## copper molybdate-III
PBEsol+DMFT results
remark: not the ground state
largest local d moment surviving at long times in the paramagnet: 0.877 μB
largest instantaneous d-shell magnetic moment: 0.965 μB

## cubic Ti6IrBi in Pm-3
PBEsol+DMFT results
largest local d moment surviving at long times in the paramagnet: 0.182 μB
largest instantaneous d-shell magnetic moment: 1.662 μB
ratio of the quasiparticle effective mass to the band mass: 1.204

## cubic LiBa2RuO6 in Fm-3m
PBEsol+DMFT results
largest local d moment surviving at long times in the paramagnet: 0.433 μB
largest instantaneous d-shell magnetic moment: 1.742 μB
ratio of the quasiparticle effective mass to the band mass: 1.225

## cubic ZrFeRh4 in F-43m
PBEsol+DMFT results
largest local d moment surviving at long times in the paramagnet: 2.906 μB
largest instantaneous d-shell magnetic moment: 2.995 μB

## orthorhombic Co5Mn3 in Pmm2
PBEsol+DMFT results
largest local d moment surviving at long times in the paramagnet: 0.869 μB
largest instantaneous d-shell magnetic moment: 2.235 μB
ratio of the quasiparticle effective mass to the band mass: 1.765

## Ta3Mo5 in R32
PBEsol+DMFT results
largest local d moment surviving at long times in the paramagnet: 0.066 μB
largest instantaneous d-shell magnetic moment: 1.774 μB
ratio of the quasiparticle effective mass to the band mass: 1.074

## orthorhombic CuNiO2 in Pmmm
PBEsol+DMFT results
largest local d moment surviving at long times in the paramagnet: 1.813 μB
largest instantaneous d-shell magnetic moment: 1.867 μB

## tetragonal Ta2Mn in I4/mmm
PBEsol+DMFT results
largest local d moment surviving at long times in the paramagnet: 0.098 μB
largest instantaneous d-shell magnetic moment: 1.788 μB
ratio of the quasiparticle effective mass to the band mass: 1.126

## monoclinic FeTi2Si2 in C2/m, (001) biaxial strain, ε = -3%
PBEsol+DMFT results
largest local d moment surviving at long times in the paramagnet: 0.178 μB
largest instantaneous d-shell magnetic moment: 1.651 μB
ratio of the quasiparticle effective mass to the band mass: 1.233

## monoclinic TaTiPt10 in C2/m
PBEsol+DMFT results
largest local d moment surviving at long times in the paramagnet: 0.061 μB
largest instantaneous d-shell magnetic moment: 1.543 μB
ratio of the quasiparticle effective mass to the band mass: 1.010

## triclinic C10H12Br2CuN4O2 in P-1, under 2 GPa pressure
PBEsol+DMFT results
largest local d moment surviving at long times in the paramagnet: 0.098 μB
largest instantaneous d-shell magnetic moment: 0.416 μB
ratio of the quasiparticle effective mass to the band mass: 1.059

## hexagonal W2Ir3Co3 in P-6m2
PBEsol+DMFT results
largest local d moment surviving at long times in the paramagnet: 0.323 μB
largest instantaneous d-shell magnetic moment: 1.492 μB
ratio of the quasiparticle effective mass to the band mass: 1.441